Simulation summary

Compound; Case; Method; Remark; Lowest segregation energy, referenced to a substitutional site in bulk CuAl2 (negative values favour segregation) [eV]
Pd at a Cu site of the [001] Σ5 (310) symmetric tilt grain boundary in θ-CuAl2; 1 solute atom per 0.91 nm²; RPBE; not checked against measurements; -0.05